Simulation summary

At the rigid-ion Morse (force field) level, Mg2O6SiSn (R3) shows a second-order elastic constant C44 of 51.61 GPa, a Poisson's ratio from the Hill-averaged bulk and shear moduli of 0.302, a longitudinal acoustic velocity (polycrystalline average) of 7.477 km s⁻¹, a transverse wave speed c_T in a polycrystalline solid of 3.980 km s⁻¹ and a Debye temperature from elastic constants of 608.2 K.

At the SevenNet-0 (machine-learned potential) level, NiRuSn8 (I-4c2) shows a second-order elastic constant C44 of 9.25 GPa, a Poisson's ratio from the Hill-averaged bulk and shear moduli of 0.409, a longitudinal acoustic velocity (polycrystalline average) of 3.229 km s⁻¹, a transverse wave speed c_T in a polycrystalline solid of 1.269 km s⁻¹ and a Debye temperature from elastic constants of 149.9 K.

According to PET-OMat-S (machine-learned potential), Al3PAsSb (P3m1) has a second-order elastic constant C44 of 31.38 GPa, a Poisson's ratio from the Hill-averaged bulk and shear moduli of 0.261, a H_V (empirical estimate) of 5.364 GPa, a longitudinal acoustic velocity (polycrystalline average) of 5.631 km s⁻¹, a transverse wave speed c_T in a polycrystalline solid of 3.204 km s⁻¹ and a Debye temperature from elastic constants of 364.2 K.

According to PBE, L12 FeNi3 (Pm-3m) has a second-order elastic constant C44 of 128.0 GPa and a largest atomic spin magnetic moment of 2.897 μB. Measurements on FeNi3 (Pm-3m) find a C44 of 124 GPa (298 K) and an ordered moment of 3 μB (for Fe, ordered alloy, approximate value, neutron scattering).

According to MACE-MPA-0 (machine-learned potential), H4PtRb2 (I4/mmm) (same cell size and shape as K2PtH4) has a second-order elastic constant C44 of 8.67 GPa, a Poisson's ratio from the Hill-averaged bulk and shear moduli of 0.367, a longitudinal acoustic velocity (polycrystalline average) of 2.853 km s⁻¹, a transverse wave speed c_T in a polycrystalline solid of 1.308 km s⁻¹ and a Debye temperature from elastic constants of 165.3 K.

According to MACE-MPA-0 (machine-learned potential), N2TaTi (P-6) has a second-order elastic constant C44 of 99.94 GPa.

According to Stillinger-Weber (force field), CdHgSTe (R3m) has a second-order elastic constant C44 of 21.16 GPa.

At the r2SCAN level, platinum (Pt) shows a second-order elastic constant C44 of 66.14 GPa. Measurements on it find a C44 of 76.5 GPa (fcc).

At the PET-MAD-S 1.6 (machine-learned potential) level, AsIn3NP (P3m1) shows a second-order elastic constant C44 of 26.02 GPa, a Poisson's ratio from the Hill-averaged bulk and shear moduli of 0.319, a H_V (empirical estimate) of 4.647 GPa, a longitudinal acoustic velocity (polycrystalline average) of 4.542 km s⁻¹, a transverse wave speed c_T in a polycrystalline solid of 2.341 km s⁻¹ and a Debye temperature from elastic constants of 274.9 K.

According to PBE+D3(BJ), ordered Sb2Se0.5Te2.5 (R-3m) has a second-order elastic constant C44 of 35.20 GPa and a Poisson's ratio from the Hill-averaged bulk and shear moduli of 0.234.

According to SevenNet-l3i5 (machine-learned potential), FeNaO6Sc2 (R-3) has a second-order elastic constant C44 of 24.85 GPa, a Poisson's ratio from the Hill-averaged bulk and shear moduli of 0.278, a longitudinal acoustic velocity (polycrystalline average) of 5.592 km s⁻¹, a transverse wave speed c_T in a polycrystalline solid of 3.102 km s⁻¹ and a Debye temperature from elastic constants of 446.0 K.

According to Stillinger-Weber (force field), CdHg3S2Se2 (P3m1) has a second-order elastic constant C44 of 21.88 GPa.

According to PET-OMAD-S (machine-learned potential), BiLi7O6 (R3) (same cell size and shape as Li7NbO6) has a second-order elastic constant C44 of 69.66 GPa, a Poisson's ratio from the Hill-averaged bulk and shear moduli of 0.268, a longitudinal acoustic velocity (polycrystalline average) of 6.462 km s⁻¹, a transverse wave speed c_T in a polycrystalline solid of 3.640 km s⁻¹ and a Debye temperature from elastic constants of 576.5 K.

At the PET-OMat-S (machine-learned potential) level, Cd4Hg2S3Se3 (P3m1) shows a second-order elastic constant C44 of 13.61 GPa, a Poisson's ratio from the Hill-averaged bulk and shear moduli of 0.353, a longitudinal acoustic velocity (polycrystalline average) of 3.421 km s⁻¹, a transverse wave speed c_T in a polycrystalline solid of 1.631 km s⁻¹ and a Debye temperature from elastic constants of 179.3 K.

According to SevenNet-l3i5 (machine-learned potential), BiKO2 (R-3m) has a second-order elastic constant C44 of 22.57 GPa, a Poisson's ratio from the Hill-averaged bulk and shear moduli of 0.276, a longitudinal acoustic velocity (polycrystalline average) of 4.022 km s⁻¹, a transverse wave speed c_T in a polycrystalline solid of 2.236 km s⁻¹ and a Debye temperature from elastic constants of 282.9 K.

According to SevenNet-l3i5 (machine-learned potential), Sr2ZrPbO6 (P4/mmm) has a second-order elastic constant C44 of 58.60 GPa.